{"compound": "LaWB4(010)", "space_group": "Pbam, orthorhombic", "method": "DFT-r2SCAN", "surface energy γ [J m⁻²]": 2.07}